Calculated properties

Neutral H at an interstitial site (H(i)) in rhombohedral ordered In0.5Ga0.5AlSe3 (space group R3) (30-atom cell, from the pure elements) was studied in DFT-LDA, where its defect formation enthalpy ΔHf equals 0.88 eV.
A neutral Ru-on-Os antisite in OsRuAl4 (space group C2/m) (36-atom cell, from the pure elements) was studied in PET-MAD-S 1.6 (machine-learned potential), where its defect formation enthalpy ΔHf equals -0.43 eV.
The neutral Se self-interstitial (Se(i)) in trigonal S2 Se1 Sn3 (space group P-3m1) (24-atom cell, from the pure elements) was studied in DFT (r2SCAN) (remark: doubtful: it includes the strain energy of another functional's geometry), where its defect formation enthalpy ΔHf equals 3.51 eV.
A neutral vacancy on the O sublattice (V(O)) (site 2 of 2) in minium (Pb3O4) (28-atom cell, O-rich) was studied in DFT (PBEsol) (remark: doubtful), where its defect formation enthalpy ΔHf equals 2.31 eV.
Within TPSS, a neutral vacancy on the Te sublattice (V(Te)) in trigonal ordered MgS0.5Te0.5 (space group P3m1) (36-atom cell, from the pure elements) (remark: doubtful: it includes the strain energy of another functional's geometry) is found to have a defect formation enthalpy ΔHf of 2.64 eV.
Within DFT (PBEsol), a neutral vacancy on the In sublattice (V(In)) in rhombohedral As1 Ga1 In1 N1 (space group R3m) (28-atom cell, from the pure elements) (remark: doubtful) is found to have a defect formation enthalpy ΔHf of -1.97 eV.
A neutral vacancy on the Cd sublattice (V(Cd)) (site 2 of 6) in monoclinic Cd6 S1 Se5 (space group Cm) (24-atom cell, from the pure elements) was studied in DFT (PBE), where its defect formation enthalpy ΔHf equals 3.43 eV.
Within DFT (r2SCAN), a neutral Se antisite on the W site (Se(W)) (next to 6 Se) in trigonal ordered W0.5Mo0.5SeTe (space group P3m1) (48-atom cell, from the pure elements) (remark: doubtful: it includes the strain energy of another functional's geometry) is found to have a defect formation enthalpy ΔHf of 4.33 eV.
Within DFT (PBEsol), a neutral Pd antisite on the Sn site (Pd(Sn)) in half-Heusler HfPdSn (space group F-43m) (24-atom cell, from the pure elements) (remark: doubtful: it includes the strain energy of another functional's geometry) is found to have a defect formation enthalpy ΔHf of 2.09 eV.
Within SCAN, a neutral Te vacancy (3-fold site) in Sb4Se3Te3 (space group P-1) (30-atom cell, from the pure elements) (remark: doubtful: it includes the strain energy of another functional's geometry) is found to have a defect formation enthalpy ΔHf of 1.40 eV.
Within MACE-MPA-0 (machine-learned potential), a neutral Hf vacancy in HfTaSi2 (space group P4/mmm) (32-atom cell, from the pure elements) is found to have a defect formation enthalpy ΔHf of 2.35 eV.
Within r2SCAN+rVV10, a neutral Ge vacancy in SnGeSe4 (space group I-4) (under +0.8% of biaxial strain in the (001) plane, 30-atom cell, from the pure elements) (remark: doubtful: it includes the strain energy of another functional's geometry) is found to have a defect formation enthalpy ΔHf of 2.40 eV.
A neutral vacancy on the Hf sublattice (V(Hf)) in rhombohedral Hf1 Mg1 (space group R-3m) (32-atom cell, Hf-rich) was studied in DFT (r2SCAN), where its defect formation enthalpy ΔHf equals 2.10 eV.
Neutral Cu at an interstitial site (Cu(i)) in trigonal ordered Hf0.5Zr0.5Se2 (space group P-3m1) (24-atom cell, from the pure elements) was studied in SCAN (remark: doubtful: it includes the strain energy of another functional's geometry), where its defect formation enthalpy ΔHf equals 0.62 eV.
A neutral vacancy on the C sublattice (v(C)) (next to 1 Al and 3 V) in trigonal Al1 C2 V1 (space group P3m1) (32-atom cell, from the pure elements) was studied in DFT (PBE), where its defect formation enthalpy ΔHf equals 0.05 eV.
Within DFT (PBE), a neutral Cd antisite on the Ga site (Cd(Ga)) in CdGa2O4 spinel (28-atom cell, from the pure elements) (remark: doubtful: it includes the strain energy of another functional's geometry) is found to have a defect formation enthalpy ΔHf of 4.04 eV.
Within DFT (r2SCAN), a neutral vacancy on the N sublattice (V(N)) (site 5 of 5) in trigonal Al2 Ga4 N5 P1 (space group P3m1) (36-atom cell, from the pure elements) (remark: doubtful: it includes the strain energy of another functional's geometry) is found to have a defect formation enthalpy ΔHf of 5.76 eV.
A neutral vacancy on the As sublattice (V(As)) (site 1 of 5) in trigonal As5 Ga6 P1 (space group P3m1) (36-atom cell, from the pure elements) was studied in DFT (PBEsol) (remark: doubtful), where its defect formation enthalpy ΔHf equals 3.09 eV.
Within DFT-LDA, a neutral vacancy on the Ga sublattice (V(Ga)) in orthorhombic Ga1 Nb1 O4 (space group Pmc2_1) (24-atom cell, from the pure elements) (remark: doubtful: it includes the strain energy of another functional's geometry) is found to have a defect formation enthalpy ΔHf of 5.98 eV.
Within PET-MAD-S 1.6+D3(BJ) (machine-learned potential), the neutral Sb self-interstitial (Sb(i)) in monoclinic ordered Ga0.75Al0.25As0.75Sb0.25 (space group Pm) (32-atom cell, from the pure elements) is found to have a defect formation enthalpy ΔHf of 3.65 eV.
A neutral Ga vacancy (site 3 of 3) in InGa3P4 (space group R3m) (32-atom cell, from the pure elements) was studied in DFT (PBE), where its defect formation enthalpy ΔHf equals 4.05 eV.
The neutral N self-interstitial (N(i)) in orthorhombic Al2 B1 Ga1 N4 (space group Aem2) (32-atom cell, from the pure elements) was studied in PBEsol+D3 (remark: doubtful: it includes the strain energy of another functional's geometry), where its defect formation enthalpy ΔHf equals 3.58 eV.
Within MACE-MPA-0+D3(BJ) (machine-learned potential), a neutral vacancy on the Si sublattice (V(Si)) (site 1 of 2) in tetragonal ordered Hf0.5Zr0.5SiO4 (space group I-4m2) (36-atom cell, from the pure elements) is found to have a defect formation enthalpy ΔHf of 14.74 eV.
A neutral Ga antisite on the Se site (Ga(Se)) (site 1 of 6) in trigonal ordered GaSe0.75S0.25 (space group P3m1) (48-atom cell, from the pure elements) was studied in PBE+D3(BJ), where its defect formation enthalpy ΔHf equals 3.13 eV.